Q: What does HSE03 give for the (001) surface of ScHfAg [Pnma] (18.1 Å film) (remark: doubtful: it includes the strain energy of another functional's geometry)?
A: The surface energy is 2.2 J m-2.

Task: estimate the HSE06 result for the (110) surface of TaAu2Cu [P4mm] (8.1 Å film) (remark: doubtful: it includes the strain energy of another functional's geometry).
Answer: surface energy 1.6 J m-2

Q: What does HSE06 give for the (110) face of tetragonal HgSb2 [I4_1/amd] (10.3 Å thick) (remark: doubtful: it includes the strain energy of another functional's geometry)?
A: The surface energy is 0.4 J m-2.

Q: What does r²SCAN give for the (11-20) face of hexagonal Zr4ZnInC2 [P-6m2] (8.3 Å thick)?
A: The surface energy is 1.8 J m-2.

Task: estimate the HISS result for the (110) face of orthorhombic BaYNO [Pca2_1] (10.9 Å thick) (remark: doubtful: it includes the strain energy of another functional's geometry).
Answer: surface energy 0.7 J m-2

Q: What does r²SCAN+SOC give for the (110) face of tetragonal Pt3CuAl2 [P4/mmm] (8.0 Å thick) (remark: doubtful: it includes the strain energy of another functional's geometry)?
A: The surface energy is 1.7 J m-2.

Q: What does r²SCAN give for the (100) face of orthorhombic La3Ir [Pnma] (7.3 Å thick)?
A: The surface energy is 0.9 J m-2.

Task: estimate the PET-OMAD-S (machine-learned potential) result for the (101) face of tetragonal Hf3Ru2Pd [P4/mmm] (12.1 Å thick).
Answer: surface energy 2.2 J m-2

Task: estimate the r²SCAN result for the (110) face of tetragonal V5MoFe4 [P4/mmm] (8.2 Å thick) (remark: doubtful).
Answer: surface energy 2.5 J m-2

Task: estimate the r²SCAN result for the (001) face of orthorhombic Pd6AuIn5 [Immm] (6.8 Å thick).
Answer: surface energy 0.9 J m-2

Q: What does r²SCAN+rVV10 give for the (010) face of monoclinic CaNi2In2 [C2/m] (11.9 Å thick)?
A: The surface energy is 1.3 J m-2.

Task: estimate the GGA-PBEsol result for the (110) face of tetragonal Hf5Pd3 [P4/mmm] (11.4 Å thick).
Answer: surface energy 1.9 J m-2

Task: estimate the r²SCAN+D3(BJ)-ATM result for the (010) face of orthorhombic ordered LaP0.2As0.8 [Immm] (9.1 Å thick).
Answer: surface energy 0.8 J m-2

Q: What does PET-OMat-S (machine-learned potential) give for the (110) face of tetragonal Ti4NbCo5 [P4/mmm] (8.2 Å thick)?
A: The surface energy is 1.8 J m-2.

Task: estimate the HSE06 result for the (101) face of tetragonal TaAl [I4_1/amd] (10.7 Å thick) (remark: doubtful: it includes the strain energy of another functional's geometry).
Answer: surface energy 2.2 J m-2

Q: What does PET-OMAD-S (machine-learned potential) give for the (11-20) face of rhombohedral Ba2PtGa [R3m] (4.5 Å thick)?
A: The surface energy is 0.4 J m-2.

Q: What does GGA-PBEsol give for the (100) face of tetragonal RhCo8 [I4/mmm] (7.5 Å thick)?
A: The surface energy is 2.8 J m-2.

Task: estimate the GGA-PBEsol result for the (110) face of tetragonal Rh2NiAl3 [P4/mmm] (8.4 Å thick).
Answer: surface energy 1.9 J m-2

Task: estimate the GGA-PBEsol result for the (10-10) face of hexagonal Ta2PtAl3 [P6_3/mmc] (13.4 Å thick).
Answer: surface energy 2.2 J m-2

Q: What does r²SCAN give for the (100) face of tetragonal BaMgAu2Zn [I-4m2] (6.5 Å thick)?
A: The surface energy is 0.8 J m-2.

Q: What does PET-OMAD-S (machine-learned potential) give for the (001) surface of RhAg8 [I4/mmm] (6.1 Å film)?
A: The surface energy is 1.3 J m-2.

Task: estimate the GGA-PBEsol result for the (001) face of monoclinic Co3Pt4Ni2 [C2/m] (15.0 Å thick).
Answer: surface energy 2.7 J m-2

Q: What does HSEsol give for the (11-20) face of hexagonal MgSc2N [P6_3/mmc] (6.4 Å thick) (remark: doubtful: it includes the strain energy of another functional's geometry)?
A: The surface energy is 1.4 J m-2.

Q: What does r²SCAN give for the (110) face of tetragonal ordered TiIn0.8Ga0.2 [P4/mmm] (6.2 Å thick)?
A: The surface energy is 1.4 J m-2.

Q: What does GGA-PBEsol give for the (110) face of orthorhombic Co3Cu4 [Imm2] (10.1 Å thick)?
A: The surface energy is 2.0 J m-2.

Q: What does HSE06 give for the (100) face of tetragonal Mn2AlSi [I4/mmm] (3.7 Å thick) (remark: doubtful: it includes the strain energy of another functional's geometry)?
A: The surface energy is 0.9 J m-2.

Q: What does HSE12s give for the (001) face of TiSi2-type RuAl2 (8.8 Å thick) (remark: doubtful: it includes the strain energy of another functional's geometry)?
A: The surface energy is 2.2 J m-2.

Q: What does HSE06 give for the (001) face of orthorhombic Al2VO5 [Cmcm] (4.8 Å thick) (remark: doubtful: it includes the strain energy of another functional's geometry)?
A: The surface energy is 1.6 J m-2.

Task: estimate the LDA result for the (100) face of orthorhombic MgIrP [Pnma] (12.7 Å thick) (remark: doubtful: it includes the strain energy of another functional's geometry).
Answer: surface energy 1.7 J m-2

Task: estimate the BEEF-vdW result for the (110) face of cubic CrIrAl2 [Fm-3m] (8.5 Å thick) (remark: doubtful: it includes the strain energy of another functional's geometry).
Answer: surface energy 1.8 J m-2

Q: What does GGA-PBEsol give for the (11-20) face of trigonal MgPb2S2Se [P3m1] (6.1 Å thick)?
A: The surface energy is 0.6 J m-2.

Task: estimate the HSE06 result for the (110) surface of TaPd5Zn4 [P4/mmm] (8.0 Å film) (remark: doubtful: it includes the strain energy of another functional's geometry).
Answer: surface energy 1.6 J m-2